Crystal, System, Functional, Remark, Result
O vacancy with added H and F near the interface of SiO2 on Si(001) (model 2), 0.8 Å into the Si from interface 1, HISS, one site in one model; not checked against measurements, ΔE_rxn for passivation against H2 and F2 molecules at a mid-gap EF of Si (negative exothermic) -3.89 eV; passivation reaction energy (negative if exothermic) from HF (Fermi level at mid-gap of Si) -0.85 eV
"O-vacancy defect with H and F added, near the a-HfO2/a-InGaZnO4 heterointerface", 5.7 Å into the amorphous HfO2 from interface 1, r2SCAN, one site in one model; a lower structure may be missing; not checked against measurements, "reaction energy for passivation with H2 and F2 molecules as sources and sinks of atoms (negative if exothermic), EF at mid-gap of amorphous InGaZnO4 -4.79 eV; passivation energy ΔE_pass with HF as reactant (negative = exothermic), EF at midgap of amorphous InGaZnO4 -1.97 eV"